Calculated properties

Calculations on orthorhombic Ni4Co5WMo2 (Pmm2) (at 4 GPa) with vdW-DF-C09 yield a theoretical VBM–CBM gap of 0.00 eV.